Within r2SCAN meta-GGA, a Mn-on-Sn substitution in rutile SnO2 (minimum-energy configuration at every charge state) (remark: one charge would lose its carrier to a band; not checked against measurements) is found to have an E(-1/0) - E_VBM of 2.14 eV, a ∂(ε(0/-1) − E_VBM)/∂P of 40 meV/GPa and a rate of change with pressure of E_C − E_T for the (0/-1) level of 13 meV/GPa.
Within HSE06 (relaxed in HSE06), O_i in a-In-Ga-O (In:Ga = 1:2) (Fermi energy at the conduction band edge, ½O2 reference, site relaxing to an O–O peroxide dimer in the 0 charge state, with Ga at 1.83 Å and In at 2.26 Å on one end, two In at 2.14 and 2.45 Å on the other) (remark: a learned potential made the glass; not checked against measurements, and a related check on crystals missed; one site in one model; includes a lasting rearrangement of the glass) is found to have an E_form, charge state -1 of 0.08 eV and an E_form, charge state -2 of -1.43 eV.